DFT results

Task: estimate the PET-OMat-S (machine-learned potential) result for RhNiAl2 in P4/mmm, #123 (biaxially strained by -3.6% in the (001) plane).
Answer: lowest optical-branch frequency at the BZ center (negative for an imaginary mode) 144.9 cm^-1

Task: estimate the SevenNet-0 (machine-learned potential) result for Bi2TiAlO6 in Fm-3m, #225.
Answer: lowest optical-branch frequency at the BZ center (negative for an imaginary mode) -204.6 cm^-1

Q: What does DFT (PBEsol) give for AlLuO3 in P3m1?
A: The lowest optical-branch frequency at the BZ center (negative for an imaginary mode) is 128.0 cm^-1, the ⟨ε∞⟩ is 3.906, the isotropically averaged refractive index n(λ → ∞) is 1.976 and the birefringence (ne − no) is -0.079.
In the lab, AlLuO3 (Pnma) shows a refractive index of 1.94 (298 K, Ce-activated).

Task: estimate the DFT (r2SCAN) result for monoclinic NaOH in P21/m, #11 (+2% equibiaxial strain in (001), other strain components zero).
Answer: lowest optical-branch frequency at the BZ center (negative for an imaginary mode) -248.3 cm^-1, ⟨ε∞⟩ 2.227 and isotropically averaged refractive index n(λ → ∞) 1.492
When unstrained NaOH (orthorhombic, Cmcm) is measured, the refractive index is 1.472 (at 589 nm, greatest principal value).

Task: estimate the DFT-LDA result for VPBr in P-6m2.
Answer: lowest optical-branch frequency at the BZ center (negative for an imaginary mode) 42.94 cm^-1

Task: estimate the DFT (PBE) result for AsTaSe4 in Cmmm.
Answer: lowest optical-branch frequency at the BZ center (negative for an imaginary mode) -95.73 cm^-1

Q: What does DFT (PBE) give for K2TlIn in F-43m, #216?
A: The lowest optical-branch frequency at the BZ center (negative for an imaginary mode) is 61.14 cm^-1.

Q: What does PET-OMAD-S+D3(BJ) (machine-learned potential) give for In2SeS in R3m, #160?
A: The lowest optical-branch frequency at the BZ center (negative for an imaginary mode) is 54.60 cm^-1.

Q: What does DFT (r2SCAN) give for InAl3N4 in P3m1, #156?
A: The lowest optical-branch frequency at the BZ center (negative for an imaginary mode) is 99.18 cm^-1.

Q: What does DFT (PBEsol) give for Ge5C3 in P-43m, #215?
A: The lowest optical-branch frequency at the BZ center (negative for an imaginary mode) is 138.0 cm^-1.

Q: What does DFT-LDA give for InTe in R3m, #160 (cell parameters taken from InSe)?
A: The lowest optical-branch frequency at the BZ center (negative for an imaginary mode) is 37.62 cm^-1.

Q: What does DFT (PBEsol) give for HfTaN2 in P-6m2, #187 (at 2 gigapascals)?
A: The lowest optical-branch frequency at the BZ center (negative for an imaginary mode) is 119.7 cm^-1.